formula  space group  theory  volume-normalized absorption cross section of a small nanosphere in water (400–700 nm) [μm²/μm³]  volume-normalized absorption cross section of a small nanosphere in water (700–1350 nm) [μm²/μm³]
Ca3AgGa3  C2/m  r2SCAN  27  6.8
Ba5Mg4Ag  P4/mmm  r2SCAN  27  12
BaPtAg  P-6m2  r2SCAN  16  7.3
La2AuO4  Cmce  r2SCAN  6.9  18
Y4Ga12Al  Im-3m  r2SCAN  11  2.7
Sc2MgO  R-3m  r2SCAN  23  6.5
FePd2Zn  P4/mmm  r2SCAN  16  5.2
Ni4ZnSi  C2/m  r2SCAN  25  5.4
Ca2RuZnN  P4/mmm  r2SCAN  26  6.1
BaCaZn  I4mm  r2SCAN  41  6.7
BaAg2In  P63/mmc  r2SCAN  35  6.8
Y6PS5  C2/m  r2SCAN  51  3.5
ScPdZn2  Cmcm  r2SCAN  21  4.8
La2Ni4Ga3  Cmce  r2SCAN  15  5.2
SbAsP2  R3m  r²SCAN+rVV10  7.3  2.9
Ba2MgAu3Ge4  P-4m2  r2SCAN  19  7.7
LaAu4Al4  P42/nmc  r2SCAN  16  4.4
Ca2Pd6B  P4/mmm  r2SCAN  17  4.2
UNI  P4/nmm  r²SCAN+rVV10  5.1  6.0
Sc3C2F  Immm  r2SCAN  13  5.0
Sr2AgGa3  Fmmm  r2SCAN  31  5.4
VCr2Mn  I4/mmm  r2SCAN  9.3  3.3
Nb3N  Pnma  r2SCAN  11  3.4
Cu6Zn2Ga  C2/m  r2SCAN  22  1.4
Mn2CoPtN  P4/mmm  r2SCAN  13  4.2
Zr2Ni3Ga  P63/mmc  r2SCAN  13  3.9
LaRhN3  Cmmm  r2SCAN  17  7.4
Y2Cu4Ga3Sn  P-4m2  r2SCAN  20  5.7
Fe7Ir  Im-3m  r2SCAN  14  5.1
La2Rh2Al3  C2/m  r2SCAN  18  5.5
Ba3Ir2O7  I4/mmm  r2SCAN  8.0  15
La2Ni4AgAs3  P-4m2  r2SCAN  18  6.8